Computed values

DD-r²SCAN predicts that a N dopant on an O site in baddeleyite-type hafnium oxide (ground-state configuration in each charge state) (remark: not checked against measurements) has a minimum principal component of the elastic dipole tensor, charge state -1, Fermi level at the valence band maximum (positive for expansion) of 1.4 eV, an intermediate principal component of the defect elastic dipole in charge state -1, Fermi energy at the valence-band maximum, positive for a defect that expands the host of 2.5 eV and a P_max(q = -1, E_F = E_VBM), largest eigenvalue of the elastic dipole tensor (positive = expansion) of 6.9 eV.
DD-r²SCAN gives Be on a lattice site in diamond cubic silicon (Fd-3m) (ground-state configuration in each charge state) a minimum principal component of the elastic dipole tensor, charge state -1, Fermi level at the valence band maximum (positive for expansion) of -8.6 eV, an intermediate principal component of the defect elastic dipole in charge state -1, Fermi energy at the valence-band maximum, positive for a defect that expands the host of -1.7 eV and a P_max(q = -1, E_F = E_VBM), largest eigenvalue of the elastic dipole tensor (positive = expansion) of -1.7 eV.
DD-r²SCAN predicts that a F interstitial defect adjacent to a B dopant on a Si site in 4H-silicon carbide (ground-state configuration in each charge state) (remark: not checked against measurements) has a lowest eigenvalue of the elastic dipole tensor in charge state 0 (positive for lattice expansion) of -6.4 eV, an intermediate eigenvalue of the elastic dipole tensor in charge state 0 (positive for lattice expansion) of -4.4 eV and a largest eigenvalue of the defect force-dipole tensor at charge 0 (positive when the defect expands the lattice) of 28.0 eV.
HSE06 hybrid DFT gives a Ca dopant on an Al site in wurtzite aluminum nitride (ground-state configuration in each charge state) (remark: not checked against measurements) a lowest eigenvalue of the elastic dipole tensor in charge state 0 (positive for lattice expansion) of 13.5 eV, an intermediate eigenvalue of the elastic dipole tensor in charge state 0 (positive for lattice expansion) of 17.6 eV and a largest eigenvalue of the defect force-dipole tensor at charge 0 (positive when the defect expands the lattice) of 17.8 eV.
DD-r²SCAN predicts that F on O's site next to Mg on Al's site in alpha-Al2O3 (R-3c) (in its lowest form at each charge) (remark: the supercell may bias an open shell's anisotropy; not checked against measurements) has a minimum principal component of the elastic dipole tensor, charge state +1, Fermi level at the valence band maximum (positive for expansion) of 6.8 eV, an intermediate principal component of the defect elastic dipole in charge state +1, Fermi energy at the valence-band maximum, positive for a defect that expands the host of 8.9 eV and a P_max(q = +1, E_F = E_VBM), largest eigenvalue of the elastic dipole tensor (positive = expansion) of 14.7 eV.